Task: estimate the GGA-PBE result for Hf<sub>2</sub>ZrTiO<sub>8</sub> (I-42m).
Answer: computed minimum direct band gap 3.568 eV

Q: What does GW (G0W0 from PBEsol) give for Al4PAs3 (Pm)?
A: The computed minimum direct band gap is 2.343 eV.

Task: estimate the revPBE result for a sheet of GeSb2Te4.
Answer: computed minimum direct band gap 0.568 eV

Q: What does r²SCAN+D3(BJ)-ATM give for rutile SnO2 (P42/mnm)?
A: The computed minimum direct band gap is 1.824 eV.
When SnO2 (P42/mnm) is measured, the band gap is 3.6 eV (bulk).